1. orthorhombic Li2SiS3 in Imm2: HSE calculated band gap 2.66 eV